Computed values

Within HSE, Mn_Si in 3C-SiC (3C polytype, charge -2, spin 5/2, about Td symmetry, nucleus: Si with 4 C at 1.82 to 1.90 Å, 3.08 Å from the atom with the most spin, mean of 12 alike) (remark: the isotropic part lacks core polarization) is found to have an isotropic ²⁹Si hyperfine coupling a of -5.27 MHz and an axial ²⁹Si hyperfine coupling b (A∥ = a + 2b) of -0.42 MHz. A defect pair of an Au substitutional and a vanadium interstitial defect in Si (charge +2, spin 1, about C2v symmetry, nucleus: Si with 4 Si at 2.34 to 2.35 Å, 4.8 Å from the atom with the most spin, mean of 2 alike) was studied in HSE (remark: the isotropic part lacks core polarization), where its isotropic ²⁹Si hyperfine coupling a equals -11.9 MHz and its axial ²⁹Si hyperfine coupling b (A∥ = a + 2b) equals -1.38 MHz.